Simulation summary

r2SCAN meta-GGA run on Hf2PdN (R-3m) finished: resistivity times mean free path, ρλ (in the basal plane) = 9.588 10⁻¹⁶ Ω m²
DFT (PBEsol) run on NbMo2 (P4/nmm) finished: resistivity times mean free path, ρλ (in the basal plane) = 7.134 10⁻¹⁶ Ω m², resistivity times mean free path, ρλ (along c) = 8.659 10⁻¹⁶ Ω m², Poisson's ratio (Hill average) = 0.321, longitudinal speed of sound in a polycrystal = 6.187 km/s, transverse speed of sound in a polycrystal = 3.176 km/s, elastic Debye temperature = 420.2 K
DFT (PBEsol) run on ordered Ba0.5Sr1.5Zn (P4mm) finished: resistivity times mean free path, ρλ (in the basal plane) = 17.19 10⁻¹⁶ Ω m², resistivity times mean free path, ρλ (along c) = 31.00 10⁻¹⁶ Ω m², Poisson's ratio (Hill average) = 0.213, longitudinal speed of sound in a polycrystal = 3.027 km/s, transverse speed of sound in a polycrystal = 1.827 km/s, elastic Debye temperature = 181.3 K
r2SCAN meta-GGA run on Hf2GaN (R3m) finished: resistivity times mean free path, ρλ (in the basal plane) = 13.65 10⁻¹⁶ Ω m², resistivity times mean free path, ρλ (along c) = 23.79 10⁻¹⁶ Ω m²
DFT (PBEsol) run on HfAgGa (P-6m2), cell parameters taken from HfAgSi finished: resistivity times mean free path, ρλ (in the basal plane) = 15.59 10⁻¹⁶ Ω m², resistivity times mean free path, ρλ (along c) = 9.429 10⁻¹⁶ Ω m²
r²SCAN+SOC run on α-elemental tantalum, (111) in-plane biaxial strain of -0.5% finished: resistivity times mean free path, ρλ (in the basal plane) = 4.360 10⁻¹⁶ Ω m², resistivity times mean free path, ρλ (along c) = 4.324 10⁻¹⁶ Ω m², energy relative to the unstrained cell = 0.922 meV/atom, mean in-plane stress, positive in tension = -1.527 GPa
r2SCAN meta-GGA run on ScGa2 (P6/mmm) finished: resistivity times mean free path, ρλ (in the basal plane) = 16.85 10⁻¹⁶ Ω m², resistivity times mean free path, ρλ (along c) = 11.59 10⁻¹⁶ Ω m²
r2SCAN meta-GGA run on CsN2 (I4/mmm) finished: resistivity times mean free path, ρλ (in the basal plane) = 25.45 10⁻¹⁶ Ω m², resistivity times mean free path, ρλ (along c) = 12.54 10⁻¹⁶ Ω m²